PET-OMat-S (machine-learned potential) predicts that rutile stannic oxide (biaxially strained by +1.2% in the (110) plane) has an E$_{strained}$ − E$_{unstrained}$ of 5.032 meV atom⁻¹ and an average of the two in-plane principal stresses (tension taken as positive) of 5.174 GPa.
PET-OMAD-S (machine-learned potential) gives MnP-type nickel germanide (uniaxially strained by +2% along [001]) an E$_{strained}$ − E$_{unstrained}$ of 1.581 meV atom⁻¹ and a uniaxial stress (+ tensile, − compressive) of 1.882 GPa.
PET-OMAD-S (machine-learned potential) predicts that B1 lead(II) selenide (+2.4% (110) biaxial strain, out-of-plane dimension fixed) has an E$_{strained}$ − E$_{unstrained}$ of 10.58 meV atom⁻¹ and an average of the two in-plane principal stresses (tension taken as positive) of 2.341 GPa.
PBEsol+D3(BJ) predicts that rhombohedral InAl$_{3}$P$_{2}$As$_{2}$ (R3m) (biaxially strained by -1% in the (0001) plane) has an E$_{strained}$ − E$_{unstrained}$ of 2.357 meV atom⁻¹ and an average of the two in-plane principal stresses (tension taken as positive) of -1.691 GPa.